Task: estimate the r2SCAN+rVV10 result for Tl₂P₂S₆(110) (Immm).
Answer: surface formation energy 0.19 J m⁻²